Simulation summary

an added sulfur atom in amorphous TiN (averaged over the simulated samples) was studied in r2SCAN (remark: not checked against measurements; a site's energy may be too low, if the glass itself settled; a most stable site has a host atom moved to another place, and a lower one may have been missed; a learned potential made the glass), where its zero-point correction to the solution energy at the most stable site (from triplet S2 gas) equals 0.03 eV.

Within transition-state theory on PBEsol, a single Sb adatom on monolayer 1T-ZrS2 (remark: the same calculation in r2SCAN+rVV10 missed its lab check on barriers; the prefactor is assumed, and may be tenfold off) is found to have a per-path rate constant for hopping in the lowest-barrier direction at 25 °C of 1e+06 s⁻¹, a per-path rate constant for hopping in the lowest-barrier direction at 100 °C of 3e+07 s⁻¹, a per-path rate constant for hopping in the lowest-barrier direction at 250 °C of 1.5e+09 s⁻¹ and a per-path rate constant for hopping in the lowest-barrier direction at 400 °C of 1.4e+10 s⁻¹.

The point defect Irᵢ in 4H-carborundum (4H polytype, charge 0, spin 1/2, about C1 symmetry, nucleus: C with 4 Si at 1.82 to 2.06 Å and 1 Ir at 2.15 Å, 3.36 Å from the atom with the most spin) was studied in HSE06, where its smallest-magnitude principal value of the ¹³C hyperfine tensor equals -4.71 MHz, its A(¹³C) principal value (second largest in magnitude) equals -5.52 MHz, its A(¹³C) principal value (largest in magnitude) equals 13.9 MHz and its core contribution to A_iso(¹³C) equals -6.67 MHz.

Within r2SCAN+rVV10//rev-vdW-DF2, the reaction Al(CH3)2ClI* → Al(CH3)ClI* + CH3* on Al-terminated D023-ZrAl3(110) (remark: the same calculation in rev-vdW-DF2 missed its lab check) is found to have a forward activation barrier from the adsorbed reactant of 1.11 eV.